At the optB88-vdW level, a (11$\bar{2}$0)-oriented surface of BaPtZn [#194] (8.8 Å thick film) (remark: doubtful: it includes the strain energy of another functional's geometry) shows a surface energy of 1.05 J/m². At the SevenNet-0 (machine-learned potential) level, a (11$\bar{2}$0)-oriented surface of Nb$_4$AlC$_2$As [#187] (4.8 Å thick film) shows a surface energy of 2.03 J/m². At the MACE-MPA-0 (machine-learned potential) level, a (010)-oriented surface of TaCo$_6$Al$_5$ [#65] (12.2 Å thick film) shows a surface energy of 1.84 J/m². At the GGA-PBEsol level, the (010) surface of PtPdSi2 [Pmc21] (12.0 Å film) shows a surface energy of 2.24 J/m².